Calculated properties

crystal; system; theory; remark; result
am-Ga2O3; "O atom (bonded to 3 Ga; 3.56 Å from the defect) (the lower in coupling of 2 such) at an O vacancy holding two H (charge 0; as two H on metals; the missing O was bonded to 3 Ga; nearest metals Ga at 1.8 Å, Ga at 1.8 Å, Ga at 2.5 Å, Ga at 3.1 Å and Ga at 3.5 Å)"; DFT-r2SCAN; "such values missed their lab check; a learned potential made the glass"; "electric quadrupole coupling constant C_Q of the O-17 nucleus 4.39 MHz; EFG asymmetry parameter η 0.49"
amorphous Ga-Zn oxide (Ga:Zn = 5:1); "O atom (bonded to 3 Ga; to 3 Ga and 1 Zn without the defect; 3.78 Å from the defect) at interstitial H (charge -1; as a hydroxyl; nearest metals Ga at 2.3 Å, Zn at 2.8 Å, Ga at 3.0 Å, Ga at 3.1 Å and Ga at 3.1 Å)"; LAK on r2SCAN geometries; "such values missed their lab check; a learned potential made the glass; metals trap two of the electrons, and in HSE06 such forms are almost never as stable as charge +1"; electric quadrupole coupling constant C_Q of the O-17 nucleus 4.63 MHz
amorphous oxide with a metal composition of In:Ga:Zn = 3:1:1; "O atom (bonded to 1 In, 2 Ga and 1 Zn; 3.69 Å from the defect) at interstitial H (charge +1; as a hydroxyl; nearest metals Ga at 2.6 Å, In at 2.6 Å, In at 2.6 Å, In at 3.0 Å and Zn at 3.2 Å)"; HSE06 on r2SCAN geometries; "such values missed their lab check; a learned potential made the glass"; electric quadrupole coupling constant C_Q of the O-17 nucleus -2.83 MHz
amorphous ternary oxide containing indium and zinc in a mole ratio of 1 to 3; "O atom (bonded to 4 Zn; 2.72 Å from the defect) at an O vacancy (charge 0; the missing O was bonded to 1 In and 3 Zn; nearest metals Zn at 1.6 Å, Zn at 1.8 Å, In at 1.9 Å, Zn at 3.1 Å and Zn at 3.2 Å)"; HSE06 on r2SCAN geometries; "such values missed their lab check; a learned potential made the glass; it may ionize in a larger cell"; electric quadrupole coupling constant C_Q of the O-17 nucleus -1.50 MHz
amorphous ternary oxide containing indium and zinc in a mole ratio of 1 to 1; "O atom (bonded to 1 In and 2 Zn; 3.14 Å from the defect) at an O vacancy (charge 0; the missing O was bonded to 1 In and 3 Zn; nearest metals In at 1.7 Å, Zn at 1.7 Å, Zn at 1.7 Å, Zn at 2.6 Å and Zn at 3.3 Å)"; LAK on r2SCAN geometries; "such values missed their lab check; a learned potential made the glass"; electric quadrupole coupling constant C_Q of the O-17 nucleus 4.01 MHz
am-InGaZnO4; O atom (bonded to 1 Ga and 2 Zn at 1.83 to 1.98 Å), quenched structure 7, no defects; r2SCAN with semicore states; "such values missed their lab check; a learned potential made the glass"; electric quadrupole coupling constant C_Q of the O-17 nucleus 2.62 MHz
amorphous oxide with a metal composition of In:Ga:Zn = 4:2:3; O atom (bonded to 1 In, 1 Ga and 1 Zn at 1.80 to 2.06 Å), quenched structure 6, no defects; r2SCAN with semicore states; "such values missed their lab check; a learned potential made the glass"; electric quadrupole coupling constant C_Q of the O-17 nucleus 4.69 MHz
amorphous ternary oxide containing indium and gallium in a mole ratio of 3 to 1; O atom (bonded to 1 In and 2 Ga at 1.81 to 2.24 Å), quenched structure 2, no defects; r2SCAN with semicore states; "such values missed their lab check; a learned potential made the glass"; electric quadrupole coupling constant C_Q of the O-17 nucleus 5.67 MHz